* V₂B₃ (space group Cmcm), +1% uniaxial strain along [100]: PET-OMat-S (machine-learned potential) ΔE vs. the undeformed cell 1.170 meV atom⁻¹, σ (uniaxial, tension positive) 4.395 GPa
* CaLaIrGa (space group Amm2): PBEsol Poisson's ratio (Voigt–Reuss–Hill average) 0.322, polycrystalline longitudinal sound velocity 3.589 km s⁻¹, transverse sound velocity v_t of the polycrystalline aggregate 1.841 km s⁻¹, Debye temperature derived from elastic moduli 212.8 K
* NbMo₂ (space group Cmcm), at 6 GPa: PBEsol mean atomic volume 15.6 Å³ per atom
* MgLa2HfO6 (space group R-3): HSE06 calculated minimum direct band gap 6.340 eV, harmonic mean of the directional hole effective masses 1.032 mₑ